Relaxed structures from a DFT study of interstitial O at the threading edge (a-type) dislocation in AlN (P63mc)

They can include metastable forms and reference structures, such as a clean host or a free molecule. Learned potentials proposed many of the starting structures, and made any amorphous part.

The defect in the dipole's cell (Al340N340O, charge -1, net moment 1 μB), relaxed in r2SCAN:
681
Lattice="26.4386 0 -0.0002 1.6211 26.9622 -0.0001 0 0 9.9566" pbc="T T T"
Al 19.202 10.945 0.003
Al 16.261 11.118 0.001
Al 20.706 13.608 0.008
Al 17.792 13.803 0.005
Al 14.878 14.011 0.004
Al 22.183 16.251 0
Al 19.326 16.486 0.01
Al 16.411 16.688 0.013
Al 13.467 16.87 0.003
Al 18.046 19.356 0.013
Al 15.065 19.525 0.006
Al 12.033 19.638 -0.001
Al 16.881 22.129 0
Al 20.937 19.181 0.199
N 21.209 21.097 1.065
N 8.98 9.059 1.826
N 25.061 16.432 1.848
N 23.453 19.023 1.784
N 26.34 19.34 1.83
N 24.282 21.874 1.813
N 22.185 0.14 1.893
N 18.913 0.166 1.899
N 25.505 0.277 1.888
N 2.388 0.448 1.89
N 15.593 0.351 1.905
N 5.7 0.613 1.896
N 12.271 0.562 1.904
N 8.983 0.673 1.902
N 20.565 2.81 1.896
N 23.8 2.83 1.894
N 17.324 2.888 1.901
N 0.643 2.95 1.893
N 3.961 3.121 1.896
N 14.023 3.067 1.905
N 7.319 3.319 1.902
N 10.669 3.295 1.905
N 19.007 5.511 1.899
N 22.182 5.478 1.895
N 25.37 5.527 1.894
N 15.805 5.626 1.905
N 2.162 5.659 1.898
N 12.524 5.843 1.913
N 5.461 5.878 1.907
N 8.979 6.25 1.937
N 20.656 8.185 1.892
N 23.718 8.187 1.888
N 17.613 8.275 1.894
N 26.771 8.284 1.885
N 3.332 8.474 1.881
N 14.624 8.453 1.891
N 11.75 8.733 1.866
N 6.205 8.762 1.858
N 19.205 10.947 1.89
N 22.187 10.884 1.884
N 25.172 10.946 1.877
N 1.679 11.131 1.877
N 16.264 11.124 1.892
N 4.583 11.379 1.871
N 13.365 11.364 1.884
N 7.482 11.62 1.861
N 10.476 11.613 1.865
N 20.708 13.6 1.886
N 23.665 13.595 1.869
N 17.787 13.786 1.894
N 26.582 13.792 1.868
N 3.053 14.03 1.87
N 14.888 14.028 1.894
N 5.982 14.236 1.87
N 11.967 14.233 1.882
N 8.976 14.305 1.874
N 22.186 16.203 1.864
N 19.277 16.4 1.894
N 1.524 16.691 1.859
N 16.405 16.698 1.905
N 4.47 16.88 1.869
N 13.468 16.886 1.89
N 7.466 16.979 1.876
N 10.48 16.981 1.883
O 20.779 18.693 1.913
N 18.029 19.326 1.902
N 2.877 19.517 1.862
N 15.05 19.536 1.895
N 5.911 19.632 1.875
N 12.027 19.644 1.89
N 8.971 19.677 1.883
N 19.978 21.865 1.888
N 16.862 22.104 1.9
N 27.48 22.079 1.861
N 4.223 22.229 1.875
N 7.39 22.32 1.885
N 10.546 22.334 1.892
N 13.697 22.265 1.897
N 22.165 24.368 1.898
N 18.772 24.588 1.911
N 25.574 24.566 1.875
N 2.457 24.75 1.879
N 15.452 24.816 1.903
N 5.731 24.901 1.887
N 8.971 24.98 1.894
N 12.198 24.954 1.899
Al 22.842 20.735 2.299
Al 24.988 18.225 2.421
Al 25.948 21.103 2.427
Al 23.951 23.627 2.433
Al 27.286 23.852 2.447
Al 18.933 1.978 2.475
Al 22.181 1.95 2.471
Al 15.643 2.15 2.481
Al 25.464 2.067 2.472
Al 2.334 2.235 2.474
Al 5.668 2.413 2.476
Al 12.314 2.364 2.481
Al 8.989 2.484 2.479
Al 20.587 4.609 2.48
Al 23.783 4.628 2.478
Al 0.574 4.739 2.478
Al 17.384 4.687 2.483
Al 3.85 4.905 2.481
Al 14.128 4.857 2.487
Al 7.22 5.11 2.5
Al 10.783 5.081 2.509
Al 19.105 7.308 2.488
Al 22.186 7.274 2.484
Al 25.274 7.322 2.482
Al 1.903 7.448 2.484
Al 16.052 7.421 2.492
Al 4.9 7.639 2.486
Al 13.06 7.611 2.494
Al 7.717 7.941 2.497
Al 10.227 7.919 2.497
Al 20.679 9.977 2.489
Al 23.696 9.979 2.484
Al 17.684 10.071 2.493
Al 26.698 10.079 2.48
Al 3.213 10.271 2.478
Al 14.736 10.253 2.491
Al 6.112 10.534 2.477
Al 11.837 10.512 2.483
Al 8.976 10.757 2.479
Al 19.203 12.731 2.496
Al 22.186 12.664 2.486
Al 25.171 12.73 2.477
Al 1.665 12.928 2.472
Al 16.272 12.92 2.495
Al 4.576 13.166 2.474
Al 13.367 13.155 2.489
Al 7.494 13.37 2.481
Al 10.456 13.364 2.486
Al 20.688 15.362 2.5
Al 23.677 15.357 2.476
Al 17.773 15.567 2.507
Al 26.581 15.587 2.461
Al 3.048 15.825 2.466
Al 14.882 15.824 2.496
Al 5.99 16.01 2.476
Al 11.951 16.008 2.489
Al 8.973 16.075 2.482
Al 22.199 17.909 2.514
Al 1.438 18.488 2.45
Al 16.469 18.496 2.501
Al 4.42 18.665 2.466
Al 13.51 18.672 2.491
Al 7.45 18.76 2.475
Al 10.491 18.762 2.483
Al 18.356 21.076 2.505
Al 2.673 21.296 2.452
Al 15.234 21.319 2.486
Al 5.827 21.416 2.466
Al 12.103 21.43 2.481
Al 8.97 21.462 2.475
Al 20.409 23.62 2.484
Al 17.052 23.884 2.482
Al 4.127 24.012 2.46
Al 7.365 24.108 2.47
Al 10.576 24.123 2.476
Al 13.792 24.052 2.48
Al 22.164 26.218 2.463
Al 18.839 26.391 2.478
Al 25.498 26.351 2.461
Al 2.385 26.532 2.464
Al 15.513 26.609 2.479
Al 5.695 26.691 2.469
Al 8.972 26.777 2.474
Al 12.227 26.752 2.477
Al 19.283 18.137 2.557
N 22.913 20.684 4.2
N 7.687 7.848 4.347
N 8.977 10.727 4.335
N 26.6 15.555 4.346
N 22.13 17.955 4.338
N 25.022 18.176 4.292
N 1.456 18.465 4.341
N 25.959 21.102 4.345
N 18.93 2.004 4.388
N 22.183 1.975 4.383
N 25.466 2.096 4.38
N 15.638 2.179 4.391
N 2.336 2.266 4.383
N 5.672 2.441 4.39
N 12.306 2.394 4.396
N 8.989 2.509 4.394
N 20.588 4.623 4.384
N 23.784 4.644 4.382
N 17.386 4.703 4.389
N 0.571 4.758 4.382
N 3.846 4.928 4.387
N 14.13 4.879 4.394
N 7.231 5.14 4.397
N 10.761 5.118 4.4
N 19.11 7.306 4.381
N 22.186 7.275 4.378
N 25.27 7.322 4.374
N 1.889 7.441 4.371
N 16.066 7.412 4.381
N 4.868 7.614 4.365
N 13.09 7.586 4.374
N 10.26 7.832 4.35
N 20.676 9.968 4.378
N 23.697 9.97 4.372
N 17.679 10.057 4.382
N 26.702 10.065 4.368
N 3.219 10.249 4.366
N 14.733 10.234 4.38
N 6.117 10.504 4.357
N 11.834 10.483 4.365
N 19.193 12.717 4.383
N 22.183 12.653 4.372
N 25.178 12.716 4.362
N 1.682 12.903 4.361
N 16.264 12.905 4.386
N 4.593 13.142 4.361
N 13.354 13.131 4.377
N 7.503 13.348 4.356
N 10.448 13.343 4.361
N 20.678 15.357 4.382
N 23.67 15.355 4.353
N 17.781 15.575 4.398
N 3.066 15.801 4.356
N 14.874 15.803 4.385
N 6.001 15.993 4.36
N 11.943 15.991 4.374
N 8.974 16.061 4.366
N 19.345 18.216 4.404
N 16.468 18.48 4.391
N 4.429 18.654 4.359
N 13.504 18.66 4.384
N 7.453 18.754 4.368
N 10.489 18.755 4.376
N 18.306 21.121 4.395
N 2.675 21.3 4.362
N 15.219 21.321 4.394
N 5.828 21.422 4.371
N 12.099 21.433 4.385
N 8.969 21.467 4.378
N 20.403 23.634 4.393
N 23.932 23.67 4.357
N 17.042 23.92 4.397
N 27.284 23.88 4.363
N 4.129 24.034 4.372
N 7.367 24.126 4.379
N 10.576 24.139 4.385
N 13.788 24.071 4.392
N 22.159 26.248 4.385
N 18.834 26.425 4.389
N 25.498 26.385 4.376
N 2.388 26.565 4.376
N 15.505 26.643 4.393
N 5.699 26.719 4.382
N 8.973 26.8 4.386
N 12.224 26.776 4.391
Al 5.445 5.886 4.941
Al 12.537 5.851 4.948
Al 8.977 6.306 4.866
Al 8.979 9.001 4.948
Al 25.07 16.422 4.942
Al 1.53 16.673 4.949
Al 23.495 19.041 4.877
Al 26.328 19.319 4.928
Al 24.194 21.837 4.879
Al 27.457 22.084 4.938
Al 22.163 24.395 4.948
Al 25.555 24.575 4.942
Al 18.91 0.188 4.961
Al 22.185 0.16 4.952
Al 25.501 0.299 4.954
Al 15.593 0.376 4.967
Al 2.385 0.474 4.958
Al 5.7 0.634 4.961
Al 12.271 0.585 4.967
Al 8.983 0.691 4.964
Al 20.566 2.825 4.963
Al 23.801 2.848 4.959
Al 17.324 2.907 4.965
Al 0.64 2.973 4.96
Al 3.957 3.145 4.96
Al 14.025 3.089 4.965
Al 7.319 3.342 4.956
Al 10.668 3.321 4.958
Al 19.012 5.519 4.967
Al 22.183 5.487 4.965
Al 25.366 5.538 4.962
Al 15.816 5.635 4.965
Al 2.15 5.671 4.958
Al 20.657 8.185 4.974
Al 23.717 8.188 4.969
Al 17.618 8.27 4.976
Al 26.766 8.281 4.967
Al 14.633 8.439 4.976
Al 3.324 8.46 4.966
Al 6.208 8.726 4.959
Al 11.747 8.699 4.965
Al 19.202 10.942 4.983
Al 22.187 10.882 4.976
Al 25.175 10.941 4.969
Al 1.687 11.115 4.964
Al 16.259 11.113 4.982
Al 13.355 11.342 4.976
Al 4.594 11.357 4.964
Al 7.492 11.592 4.965
Al 10.464 11.584 4.969
Al 20.705 13.604 4.988
Al 23.666 13.601 4.972
Al 17.786 13.79 4.992
Al 26.594 13.776 4.958
Al 3.066 14.01 4.959
Al 14.876 14.009 4.982
Al 5.994 14.217 4.965
Al 11.955 14.213 4.976
Al 8.976 14.289 4.969
Al 22.175 16.249 4.988
Al 19.309 16.453 5.023
Al 16.404 16.685 4.991
Al 4.475 16.866 4.96
Al 13.464 16.869 4.983
Al 7.468 16.969 4.967
Al 10.477 16.97 4.974
Al 20.869 19.156 5.02
Al 18.024 19.344 5.014
Al 2.869 19.508 4.95
Al 15.054 19.526 4.99
Al 5.907 19.629 4.962
Al 12.028 19.639 4.978
Al 8.97 19.674 4.97
Al 16.846 22.128 4.996
Al 4.213 22.239 4.955
Al 7.387 22.328 4.963
Al 10.546 22.341 4.971
Al 13.697 22.272 4.979
Al 18.77 24.612 4.975
Al 2.447 24.77 4.951
Al 15.453 24.841 4.973
Al 5.727 24.92 4.959
Al 8.971 24.995 4.964
Al 12.199 24.969 4.969
Al 20.001 21.834 5.053
N 23.575 18.976 6.741
N 11.75 8.735 6.844
N 6.205 8.761 6.837
N 8.98 9.059 6.804
N 4.584 11.377 6.85
N 7.483 11.62 6.839
N 10.477 11.613 6.844
N 23.665 13.607 6.849
N 26.588 13.783 6.844
N 3.055 14.028 6.849
N 5.984 14.235 6.848
N 22.194 16.248 6.848
N 25.086 16.411 6.821
N 1.533 16.687 6.839
N 4.474 16.88 6.847
N 26.374 19.331 6.814
N 2.891 19.518 6.837
N 24.201 21.836 6.794
N 27.467 22.076 6.837
N 22.186 0.144 6.87
N 18.913 0.179 6.88
N 25.502 0.273 6.867
N 2.387 0.447 6.869
N 15.584 0.371 6.88
N 5.7 0.613 6.874
N 12.268 0.567 6.882
N 8.983 0.674 6.88
N 20.567 2.815 6.874
N 23.801 2.832 6.872
N 0.642 2.949 6.872
N 17.323 2.893 6.88
N 3.96 3.12 6.875
N 14.02 3.074 6.882
N 7.319 3.319 6.881
N 10.668 3.297 6.884
N 19.007 5.514 6.877
N 22.183 5.48 6.873
N 25.37 5.527 6.872
N 15.805 5.63 6.884
N 2.162 5.659 6.876
N 12.523 5.847 6.891
N 5.461 5.877 6.885
N 8.979 6.251 6.915
N 20.656 8.189 6.87
N 23.717 8.19 6.866
N 17.615 8.281 6.873
N 26.77 8.284 6.863
N 3.332 8.473 6.859
N 14.626 8.458 6.87
N 22.187 10.891 6.863
N 25.171 10.948 6.856
N 19.208 10.959 6.87
N 1.68 11.127 6.854
N 16.27 11.137 6.872
N 13.367 11.366 6.862
N 20.712 13.625 6.866
N 17.803 13.823 6.88
N 14.891 14.033 6.871
N 11.969 14.233 6.86
N 8.978 14.304 6.852
N 19.327 16.511 6.905
N 16.412 16.709 6.878
N 13.473 16.885 6.87
N 7.468 16.979 6.854
N 10.482 16.981 6.861
N 20.947 19.182 6.87
N 18.027 19.371 6.892
N 15.056 19.535 6.878
N 5.916 19.633 6.852
N 12.03 19.643 6.869
N 8.974 19.677 6.862
N 19.961 21.98 6.879
N 16.843 22.124 6.892
N 4.22 22.229 6.854
N 7.39 22.32 6.863
N 10.546 22.334 6.871
N 13.695 22.266 6.879
N 22.161 24.392 6.873
N 25.56 24.549 6.857
N 2.453 24.747 6.858
N 18.742 24.653 6.88
N 15.446 24.827 6.882
N 5.73 24.901 6.865
N 8.97 24.98 6.872
N 12.196 24.955 6.878
Al 22.183 1.953 7.449
Al 25.462 2.065 7.449
Al 26.595 15.572 7.439
Al 3.055 15.822 7.445
Al 25.047 18.187 7.41
Al 1.463 18.485 7.43
Al 4.429 18.665 7.445
Al 22.889 20.559 7.401
Al 18.413 21.15 7.45
Al 25.935 21.087 7.396
Al 2.669 21.294 7.427
Al 5.827 21.416 7.443
Al 23.916 23.611 7.41
Al 20.367 23.659 7.426
Al 27.279 23.847 7.426
Al 4.125 24.011 7.439
Al 7.365 24.108 7.448
Al 22.166 26.227 7.442
Al 25.492 26.344 7.437
Al 2.383 26.529 7.442
Al 5.694 26.691 7.447
Al 18.935 1.987 7.454
Al 2.333 2.234 7.452
Al 15.638 2.161 7.459
Al 5.667 2.413 7.454
Al 12.312 2.368 7.459
Al 8.989 2.485 7.457
Al 20.587 4.613 7.458
Al 23.784 4.629 7.456
Al 0.573 4.738 7.456
Al 17.384 4.691 7.462
Al 3.85 4.904 7.46
Al 14.127 4.862 7.466
Al 7.219 5.11 7.479
Al 10.782 5.083 7.487
Al 19.106 7.311 7.467
Al 22.186 7.277 7.463
Al 25.274 7.323 7.461
Al 1.903 7.448 7.462
Al 16.053 7.425 7.47
Al 4.9 7.638 7.465
Al 13.061 7.614 7.472
Al 7.718 7.941 7.475
Al 10.228 7.921 7.475
Al 20.68 9.982 7.468
Al 23.695 9.982 7.462
Al 17.687 10.079 7.472
Al 26.697 10.08 7.458
Al 3.214 10.269 7.457
Al 14.741 10.26 7.469
Al 6.113 10.533 7.455
Al 11.839 10.514 7.462
Al 8.977 10.757 7.457
Al 19.21 12.748 7.475
Al 22.186 12.674 7.465
Al 25.17 12.734 7.454
Al 1.669 12.923 7.451
Al 16.285 12.94 7.473
Al 4.578 13.165 7.453
Al 13.372 13.157 7.467
Al 7.495 13.37 7.459
Al 10.458 13.365 7.464
Al 20.703 15.399 7.482
Al 23.678 15.376 7.45
Al 17.812 15.629 7.482
Al 14.896 15.83 7.473
Al 5.993 16.009 7.454
Al 11.956 16.008 7.467
Al 8.975 16.074 7.461
Al 22.182 17.994 7.454
Al 19.454 18.347 7.505
Al 16.501 18.506 7.478
Al 13.517 18.672 7.468
Al 7.453 18.76 7.454
Al 10.494 18.762 7.461
Al 15.238 21.32 7.465
Al 12.104 21.429 7.46
Al 8.97 21.462 7.453
Al 17.053 23.904 7.453
Al 10.576 24.123 7.455
Al 13.793 24.054 7.458
Al 18.827 26.424 7.453
Al 15.51 26.618 7.456
Al 8.972 26.778 7.452
Al 12.227 26.753 7.456
N 23.023 20.628 9.21
N 1.889 7.441 9.349
N 4.868 7.614 9.343
N 7.688 7.848 9.326
N 10.261 7.833 9.328
N 23.697 9.97 9.35
N 26.703 10.065 9.346
N 3.22 10.248 9.344
N 6.118 10.504 9.335
N 11.835 10.484 9.344
N 8.977 10.727 9.313
N 22.184 12.654 9.349
N 25.18 12.714 9.339
N 1.685 12.9 9.34
N 4.594 13.141 9.339
N 7.504 13.348 9.334
N 10.449 13.343 9.339
N 23.677 15.353 9.328
N 26.609 15.546 9.326
N 3.07 15.8 9.335
N 6.003 15.993 9.339
N 8.975 16.061 9.344
N 22.136 17.969 9.337
N 25.055 18.154 9.289
N 1.47 18.464 9.321
N 4.435 18.654 9.338
N 7.456 18.754 9.347
N 25.983 21.104 9.31
N 2.682 21.301 9.338
N 5.831 21.423 9.349
N 23.929 23.666 9.334
N 27.286 23.882 9.342
N 18.932 2.01 9.367
N 22.185 1.978 9.362
N 25.466 2.097 9.358
N 15.634 2.187 9.371
N 2.336 2.266 9.361
N 5.672 2.441 9.368
N 12.306 2.395 9.375
N 8.989 2.509 9.372
N 20.588 4.625 9.363
N 23.784 4.645 9.36
N 17.386 4.705 9.367
N 0.571 4.759 9.36
N 3.846 4.928 9.365
N 14.129 4.882 9.373
N 7.231 5.14 9.375
N 10.759 5.119 9.378
N 19.11 7.307 9.359
N 22.187 7.276 9.356
N 25.27 7.323 9.353
N 16.066 7.414 9.359
N 13.091 7.588 9.351
N 20.676 9.969 9.356
N 17.68 10.06 9.359
N 14.734 10.237 9.357
N 19.195 12.722 9.359
N 16.269 12.914 9.362
N 13.357 13.133 9.355
N 20.686 15.363 9.357
N 17.794 15.599 9.367
N 14.881 15.807 9.364
N 11.946 15.992 9.352
N 19.426 18.305 9.403
N 16.49 18.486 9.373
N 13.512 18.661 9.362
N 10.493 18.756 9.354
N 18.398 21.142 9.375
N 15.244 21.321 9.375
N 12.107 21.433 9.365
N 8.973 21.467 9.357
N 20.388 23.737 9.36
N 17.052 23.929 9.377
N 4.13 24.035 9.351
N 7.368 24.126 9.357
N 10.578 24.138 9.363
N 13.792 24.071 9.37
N 22.167 26.258 9.367
N 25.499 26.386 9.351
N 18.826 26.454 9.373
N 2.389 26.566 9.354
N 15.505 26.646 9.372
N 5.699 26.72 9.36
N 8.974 26.8 9.365
N 12.224 26.775 9.369
Al 8.977 6.306 9.844
Al 18.914 0.195 9.937
Al 22.188 0.164 9.93
Al 25.502 0.3 9.932
Al 15.588 0.387 9.947
Al 2.386 0.474 9.936
Al 5.7 0.634 9.939
Al 12.27 0.585 9.945
Al 8.984 0.69 9.942
Al 20.567 2.828 9.941
Al 23.802 2.85 9.938
Al 17.324 2.909 9.943
Al 0.641 2.973 9.937
Al 3.958 3.146 9.938
Al 14.023 3.093 9.944
Al 7.319 3.342 9.934
Al 10.668 3.321 9.937
Al 19.012 5.52 9.946
Al 22.183 5.488 9.944
Al 25.366 5.539 9.94
Al 15.816 5.636 9.943
Al 2.15 5.671 9.936
Al 5.446 5.886 9.92
Al 12.537 5.852 9.926
Al 23.717 8.188 9.947
Al 26.767 8.28 9.945
Al 3.324 8.46 9.945
Al 6.208 8.726 9.937
Al 11.747 8.7 9.943
Al 8.979 9.001 9.926
Al 25.176 10.94 9.947
Al 1.688 11.113 9.943
Al 4.595 11.357 9.942
Al 7.492 11.592 9.944
Al 10.465 11.585 9.948
Al 23.667 13.599 9.947
Al 26.597 13.77 9.939
Al 3.067 14.01 9.938
Al 5.995 14.217 9.943
Al 8.977 14.289 9.947
Al 25.081 16.405 9.927
Al 1.534 16.671 9.927
Al 4.478 16.865 9.939
Al 7.469 16.969 9.946
Al 23.531 19.003 9.867
Al 26.345 19.324 9.901
Al 2.876 19.51 9.931
Al 5.91 19.63 9.941
Al 8.973 19.674 9.948
Al 24.236 21.84 9.861
Al 20.011 22.001 9.944
Al 27.468 22.086 9.915
Al 4.217 22.239 9.932
Al 7.39 22.328 9.941
Al 10.55 22.34 9.948
Al 22.17 24.404 9.924
Al 25.557 24.578 9.916
Al 18.762 24.653 9.949
Al 2.449 24.772 9.929
Al 15.455 24.841 9.95
Al 5.728 24.92 9.937
Al 8.972 24.995 9.943
Al 12.201 24.968 9.947
Al 20.657 8.186 9.952
Al 17.618 8.272 9.954
Al 14.633 8.441 9.954
Al 22.187 10.882 9.954
Al 13.356 11.343 9.954
Al 11.956 14.213 9.954
Al 10.479 16.97 9.952
Al 13.71 22.271 9.954
